Simulation summary

Formula; Space group; System; Theory; Remark; Result
Ba7Zr(BO3)6; R-3; Nb incorporated on the Zr sublattice (Nb(Zr)), in the growth regime where the defect forms most readily; r2SCAN with HSE06 band edges; further charges may be stable; formation energy with Fermi level in mid gap -0.33 eV
barium yttrium indium sulfide Ba3YInS6; R-3c; free carriers (electrons); HSE06+SOC; -; highest power factor over relaxation time (with a coefficient of at least 100 microvolt per K, 300 K) 9.1 ×10¹⁰ W/(m K² s)
I41md NbAs(001) on P-3m1 CaZn2As2(0001); -; -; r2SCAN+rVV10; this method failed a lab check: work of separation; work of separation 0.83 J/m²
indium sulfide InS; P63/mmc; -; r2SCAN+SOC; -; undoped Seebeck coefficient (600 K) -436 μV/K
ZrCo2Ni intermetallic; Cmcm; -; r2SCAN+SOC; -; orbital moments (spins along c, Zr) 0.003 μB
potassium palladium uranium telluride K2Pd2UTe4; C2/m; -; r2SCAN+rVV10; -; "quadrupole coupling size (Pd) 107 MHz; highest NQR line (Pd) 28.3 MHz"
D024 TiNi3; -; free carriers (electrons); r2SCAN+SOC; The undoped crystal's own electrons and holes change the coefficient by 10 μV/K or more up to 10²¹ per cm³ at 300 K, up to 10²¹ at 600 K and up to 10²¹ at 900 K, and the second set's often at heavier doping and lower temperature too. Those values, of which some even have their sign reversed, hang on the overlap, and on giving electrons and holes the same relaxation time; Seebeck coefficient at 600 K (doping 1e+20 per cm³) 1 μV/K
lanthanum lead phosphide La5Pb3P; P63/mcm; -; r2SCAN+SOC; The undoped crystal's own electrons and holes change the coefficient by 10 μV/K or more up to 10²⁰ per cm³ at 300 K, up to 10²¹ at 600 K and up to 10²¹ at 900 K, and the second set's often at heavier doping and lower temperature too. Those values, of which some even have their sign reversed, hang on the gap, and on giving electrons and holes the same relaxation time. r2SCAN can close a real gap; undoped Seebeck coefficient (300 K) -48 μV/K
YBS3O12; C2/c; Zr incorporated on the Y sublattice (Zr(Y)); HSE06 hybrid DFT; -; "transition level above valence band (0/-1) 6.87 eV; transition level below conduction band (0/-1) 0.69 eV"
SrSnO3; Imma; Sn vacancy, in the growth that favours it most; r2SCAN with HSE06 band edges; The perfect crystal gains by a distortion that a defect or a carrier set off in another calculation, so it is probably unstable at 0 K, and these numbers are for the undistorted form; "formation energy with Fermi level at valence band top (charge +3) 3.04 eV; formation energy with Fermi level at valence band top (charge +2) 4.15 eV; formation energy with Fermi level at valence band top (charge +1) 5.18 eV; formation energy with Fermi level at valence band top (charge 0) 6.54 eV; formation energy with Fermi level at valence band top (charge -1) 8.43 eV; formation energy with Fermi level at valence band top (charge -2) 10.21 eV"
magnesium iridium silicide Mg3IrSi3; C2/m; -; r2SCAN meta-GGA; -; "field gradient Vzz (Ir) -18.5 ×10²¹ V/m²; field gradient's asymmetry (Ir) 0.61; quadrupole coupling size (Ir) 366 MHz; highest NQR line (Ir) 194 MHz"
Sc2FeAu intermetallic; P4/mmm; -; r2SCAN meta-GGA; -; mean spins by Hirshfeld partitioning (Fe) 2.02 μB
lanthanum gold arsenide LaAu2As2; I4/mmm; -; r2SCAN meta-GGA; -; "quadrupole coupling size (Au) 60.6 MHz; highest NQR line (Au) 30.3 MHz"
Li2O(111) (Fm-3m) on top of Bi2O2Se(112) (I4/mmm); -; -; r2SCAN+rVV10 with HSE06 band edges; -; conduction offset (film less substrate) 4.94 eV
manganese aluminum oxide MnAlO3; P-1; -; r2SCAN+SOC; -; orbital moments (spins along [0.30 0.40 1], Mn) -0.003 μB
Cd2AsCl2; P21/c; Cl vacancy defect (Vac(Cl)), 4e site (0.42, 0.2, 0.92); HSE06 hybrid DFT; -; "transition level above valence band (+1/-1) 1.14 eV; transition level below conduction band (+1/-1) 0.77 eV"
Gd2PoS2; P-3m1; -; r2SCAN+SOC; -; "magnetic anisotropy constant 0.22 MJ/m³; magnetic anisotropy energy 0.096 meV per magnetic atom"
Hf2Pt3Au3 intermetallic; R32; -; r2SCAN meta-GGA; -; "field gradient Vzz (Hf) 10.1 ×10²¹ V/m²; quadrupole coupling size (Hf) 826 MHz; highest NQR line (Hf) 177 MHz; field gradient Vzz (Pt) -23.9 ×10²¹ V/m²; field gradient's asymmetry (Pt) 0.40"
cesium gold bromide CsAuBr6; P-1; 197Au Mössbauer resonance; r2SCAN+rVV10; -; "quadrupole splitting (Au) -0.51 mm/s; field gradient Vzz (Au) -4.74 ×10²¹ V/m²; field gradient's asymmetry (Au) 0.17"
Bi2O3(010) (P21/c) on top of InGaO3(0001) (P63/mmc); -; -; r2SCAN+rVV10 with HSE06 band edges; this method missed its lab check; conduction offset (film less substrate) 1.61 eV
V3Co5 intermetallic; Cmmm; -; r2SCAN+SOC; -; "magnetic anisotropy constant 0.018 MJ/m³; magnetic anisotropy energy 0.0034 meV per magnetic atom"
In2Ga3P3S3; Pmm2; -; r2SCAN meta-GGA; -; "rms displacement along one axis at 0 K (In) 0.042 Å; rms displacement along one axis at 0 K (Ga) 0.043 Å; rms displacement along one axis at 0 K (P) 0.047 Å; rms displacement along one axis at 0 K (S) 0.057 Å"
SrCuAuSn2 intermetallic; I-4m2; -; r2SCAN meta-GGA; -; "field gradient Vzz (Au) -2.73 ×10²¹ V/m²; field gradient's asymmetry (Au) 0.00; quadrupole coupling size (Au) 36.1 MHz; highest NQR line (Au) 18.1 MHz"
Suzuki-type Na6FeCl8; -; -; r2SCAN+U; -; "Neel temperature 0.38 K; mean field temperature 0.82 K; magnon bandwidth 0.19 meV; fastest magnon speed 0.16 km/s; slowest magnon speed 0.01 km/s"
V6FePt intermetallic; Amm2; -; r2SCAN meta-GGA; -; "Curie temperature 340 K; Curie Weiss temperature -266 K"
stannite Cu2HgGeS4; I-42m; antisite Cu on the Hg sublattice (Cu(Hg)); DD-RSH-CAM; -; "transition level above valence band (0/-1) 0.82 eV; transition level below conduction band (0/-1) 0.63 eV"
barytocalcite BaCa(CO3)2; -; native O interstitial (O(i)), in the growth regime where the defect forms most readily; r2SCAN with HSE06 band edges; further charges may be stable; formation energy with Fermi level in mid gap 0.65 eV
Ba2MgPt2 intermetallic; Immm; -; r2SCAN meta-GGA; -; "field gradient Vzz (Pt) -23.4 ×10²¹ V/m²; field gradient's asymmetry (Pt) 0.80"
amorphous Sb18Se51Te31; -; -; r2SCAN with HSE06's shift; -; "computed Tauc gap 1.077 eV; refractive index at 1550 nm 3.417"
MgBeTe2; Pmn21; -; r2SCAN+rVV10 and r2SCAN; -; hole polaron mass 0.62 m_e
MnCoRuAl intermetallic; F-43m; -; r2SCAN+SOC; -; "magnetic anisotropy constant 0.95 MJ/m³; magnetic anisotropy energy 0.15 meV per magnetic atom"
La4SbN2; Cmcm; -; r2SCAN meta-GGA; -; "field gradient Vzz (Sb) -8.14 ×10²¹ V/m²; field gradient's asymmetry (Sb) 0.20; quadrupole coupling size (Sb) 107 MHz; highest NQR line (Sb) 31.8 MHz; field gradient Vzz (N) -1.52 ×10²¹ V/m²; field gradient's asymmetry (N) 0.06"